{"formula": "MoCuAl2", "sg": "Cmmm, orthorhombic", "case": "neutral N_{i}, 32-atom supercell, elemental reference states", "xc": "r2SCAN meta-GGA", "formation energy [eV]": 0.0}
{"formula": "Ga2B4As3Sb3", "sg": "P3m1, trigonal", "case": "neutral As_{B} (site 2 of 4), 36-atom supercell, elemental reference states", "xc": "GGA-PBEsol", "formation energy [eV]": 1.8}
{"formula": "YAg5Al7", "sg": "C2, monoclinic", "case": "neutral V_{Al} (next to 4 Ag and 6 Al), 26-atom supercell, elemental reference states", "xc": "r²SCAN+rVV10+SOC", "remark": "doubtful: it includes the strain energy of another functional's geometry", "formation energy [eV]": 0.7}
{"formula": "ZrTaMo2S8", "sg": "P-6m2, hexagonal", "case": "neutral V_{S} (site 3 of 4), 36-atom supercell, elemental reference states", "xc": "HSE06 hybrid DFT", "remark": "doubtful: it includes the strain energy of another functional's geometry", "formation energy [eV]": 3.3}
{"formula": "MgTi2Rh3", "sg": "P4/mmm", "case": "neutral Mg vacancy, 24-atom cell, from the pure elements", "xc": "GGA-PBEsol", "formation energy [eV]": 2.3}
{"formula": "NbW3S4Se4", "sg": "P-6m2", "case": "neutral W-on-Se antisite (site 2 of 2), 36-atom cell, from the pure elements", "xc": "DFT-LDA", "remark": "doubtful: it includes the strain energy of another functional's geometry", "formation energy [eV]": 4.6}
{"formula": "Zr6IrTe2", "sg": "P31m, trigonal", "case": "neutral V_{Te}, 27-atom supercell, elemental reference states", "xc": "OFR2", "remark": "doubtful: it includes the strain energy of another functional's geometry", "formation energy [eV]": 4.4}
{"formula": "Si2CGe", "sg": "Pmc2_1, orthorhombic", "case": "neutral V_{Si} (site 3 of 4), 32-atom supercell, elemental reference states", "xc": "GGA-PBEsol", "formation energy [eV]": 1.1}
{"formula": "SnSi6C2Ge5", "sg": "P1", "case": "neutral Si vacancy (site 2 of 6), 28-atom cell, from the pure elements", "xc": "r2SCAN meta-GGA", "remark": "doubtful: a label or description may not fit the structure that was computed", "formation energy [eV]": 1.2}
{"formula": "Co4NiCu", "sg": "R3, rhombohedral", "case": "neutral V_{Cu}, 24-atom supercell, elemental reference states", "xc": "r2SCAN meta-GGA", "formation energy [eV]": 1.4}
{"formula": "KYRuH6", "sg": "F-43m", "case": "neutral Y vacancy, 72-atom cell, from the pure elements", "xc": "r2SCAN meta-GGA", "formation energy [eV]": 6.7}
{"formula": "AuInSn", "sg": "P6_3mc, hexagonal", "case": "neutral V_{Au}, 24-atom supercell, elemental reference states", "xc": "PET-OMat-S (machine-learned potential)", "formation energy [eV]": 0.7}
{"formula": "Hf5TaRu6", "sg": "Immm, orthorhombic", "case": "neutral V_{Hf} (site 3 of 3), 24-atom supercell, elemental reference states", "xc": "r²SCAN+rVV10", "remark": "doubtful: it includes the strain energy of another functional's geometry", "formation energy [eV]": 3.7}
{"formula": "TiAl", "sg": "I4_1/amd, tetragonal", "case": "neutral V_{Al}, 36-atom host supercell, Ti-rich regime", "xc": "MACE-MPA-0 (machine-learned potential)", "formation energy [eV]": 1.9}
{"formula": "Mg2Au9", "sg": "P-1, triclinic", "case": "neutral V_{Au} (site 1 of 5), 33-atom host supercell, Mg-rich regime", "xc": "SevenNet-0 (machine-learned potential)", "formation energy [eV]": 0.1}
{"formula": "LaPd3S4", "sg": "Pm-3n, cubic", "case": "neutral V_{La}, 32-atom supercell, elemental reference states", "xc": "r2SCAN meta-GGA", "formation energy [eV]": 6.9}
{"formula": "V4Mo5", "sg": "C2/m", "case": "neutral Mo vacancy (site 2 of 3), 36-atom cell, V-rich", "xc": "GAM", "remark": "doubtful: it includes the strain energy of another functional's geometry", "formation energy [eV]": 5.0}
{"formula": "AuCu6Sn5", "sg": "P-6m2, hexagonal", "case": "neutral Au_{Sn} (site 3 of 3), 36-atom supercell, elemental reference states", "xc": "HSE06 hybrid DFT", "remark": "doubtful: it includes the strain energy of another functional's geometry", "formation energy [eV]": 0.4}
{"formula": "ordered YSc0.5In0.5N2", "sg": "Pmm2, orthorhombic", "case": "neutral Sc_{Y} (site 1 of 2), 32-atom supercell, elemental reference states", "xc": "MACE-MPA-0+D3(BJ) (machine-learned potential)", "formation energy [eV]": -0.4}
{"formula": "Ti3NbPt12", "sg": "P4/mmm", "case": "neutral Ti-on-Pt antisite (site 2 of 5), 32-atom cell, from the pure elements", "xc": "r2SCAN meta-GGA", "formation energy [eV]": -0.9}
{"formula": "ScHfRhZn", "sg": "F-43m, cubic", "case": "neutral V_{Rh}, 32-atom supercell, elemental reference states", "xc": "HSE06 hybrid DFT", "remark": "doubtful: it includes the strain energy of another functional's geometry", "formation energy [eV]": 3.4}
{"formula": "Ti3Ga2N", "sg": "P4132", "case": "neutral Ti vacancy, 24-atom cell, from the pure elements", "xc": "vdW-DF", "remark": "doubtful: it includes the strain energy of another functional's geometry", "formation energy [eV]": 2.2}
{"formula": "Sc2ZrAlC", "sg": "P4/mmm, tetragonal", "case": "neutral V_{Sc}, 30-atom supercell, elemental reference states", "xc": "GGA-PBEsol", "formation energy [eV]": 3.8}
{"formula": "Cd4SnS4Se", "sg": "R3m, rhombohedral", "case": "neutral V_{Cd} (site 1 of 4), 30-atom supercell, elemental reference states", "xc": "HSE06 hybrid DFT", "remark": "doubtful: it includes the strain energy of another functional's geometry", "formation energy [eV]": 1.3}
{"formula": "BaMgAg", "sg": "P4/nmm, tetragonal", "case": "neutral V_{Mg}, 24-atom supercell, elemental reference states", "xc": "HSE06 hybrid DFT", "remark": "doubtful: it includes the strain energy of another functional's geometry", "formation energy [eV]": 0.9}
{"formula": "AgTeF6", "sg": "Fm-3m, cubic", "case": "neutral V_{Ag}, 32-atom supercell, elemental reference states", "xc": "DFT-LDA", "remark": "doubtful: it includes the strain energy of another functional's geometry", "formation energy [eV]": 1.1}
{"formula": "BaZrSiO5", "sg": "C2/c", "case": "neutral O vacancy (site 2 of 3), 32-atom cell, from the pure elements", "xc": "HSE06 hybrid DFT", "formation energy [eV]": 6.3}
{"formula": "Ag2CdSnS2Se2", "sg": "C2, monoclinic", "case": "neutral S_{Sn}, 32-atom supercell, elemental reference states", "xc": "HSE06 hybrid DFT", "remark": "doubtful: it includes the strain energy of another functional's geometry", "formation energy [eV]": 4.0}
{"formula": "Ag2In", "sg": "P-6m2, hexagonal", "case": "neutral V_{Ag} (site 3 of 4), 48-atom host supercell, Ag-rich regime", "xc": "r²SCAN+D3(BJ)-ATM+SOC", "remark": "doubtful: it includes the strain energy of another functional's geometry", "formation energy [eV]": 1.1}
{"formula": "La2Ni4GaSi3", "sg": "P-4m2, tetragonal", "case": "neutral V_{Ni} (site 3 of 3), 30-atom supercell, elemental reference states", "xc": "TM", "remark": "doubtful: it includes the strain energy of another functional's geometry", "formation energy [eV]": 1.5}
{"formula": "Ta3Au", "sg": "P4/mmm, tetragonal", "case": "neutral Ta_{Au}, 32-atom host supercell, Ta-rich regime", "xc": "r2SCAN meta-GGA", "formation energy [eV]": -0.1}
{"formula": "Sc4Ga2CN", "sg": "P-3m1, trigonal", "case": "neutral V_{Sc} (next to 3 C), 32-atom supercell, elemental reference states", "xc": "GGA-PBEsol", "formation energy [eV]": 5.4}